Simulation summary

At the mTASK level, LuMoO4 (C2/c) shows a net magnetic moment μ of 0.2 μ_B/atom.
According to r²SCAN, Bi (Pnma) has a mean density of states in a window of roughly ±0.2 eV centred on EF of 0.427 states/eV per atom and a mean Fermi speed of 6.259 10⁵ m/s.
According to GGA-PBEsol, Ni3PdRu3Fe7 (P4mm) (remark: doubtful) has a crystal density of 9.927 g/cm3, an average nearest-neighbor distance of 2.511 angstrom, a cell parameter a of 2.564 angstrom, a c lattice constant of 24.86 angstrom and an average Ru-site bond length (12 nearest neighbors) of 2.562 angstrom.
According to GGA-PBEsol, CaTaNO2 (P4mm) has a ΔEf of -2.4 eV atom⁻¹.
According to GGA-PBEsol, Mg3Zn2S2Te3 (Imm2) has a compression modulus of 49 GPa.
According to PET-OMat-S (machine-learned potential), Lu2N (P63mc) has a C44 of 15.05 GPa, a Voigt-Reuss-Hill Poisson ratio ν_VRH of 0.310, a vL (polycrystal) of 3.479 km s⁻¹, a polycrystalline shear wave velocity of 1.825 km s⁻¹ and a ΘD (elastic) of 227.5 K.
According to MACE-MPA-0 (machine-learned potential), Al4Fe3Mn2 (P-3m1) has a lowest zone-center optical phonon frequency (negative if imaginary) of 111.7 cm-1.
According to HSE06, Hg2Zn2SSe3 (P3m1) has a calculated lowest direct band-gap energy E_dir of 0.869 eV.
According to PET-OMat-S (machine-learned potential), Ti8SiC3 (R-3m) has a lowest zone-center optical phonon frequency (negative if imaginary) of 142.6 cm-1.
At the r²SCAN level, Gd2S3-type Sc2O3 shows a ΔEf of -3.7 eV atom⁻¹. In experiments on Sc2O3 (Ia-3), the formation enthalpy is -455.6 kcal/mol (298 K).
According to SOGGA11, Pb8S5Se3 (C2/m) (C2/m order with 46% unlike pairs) (remark: doubtful: the gap is so narrow that the bands may be crossed or inverted) has a calculated lowest direct band-gap energy E_dir of 0.132 eV.
At the PET-OMat-S (machine-learned potential) level, GaIn2LiI4 (P2/m) shows a volume per atom of 38 Å³ per atom.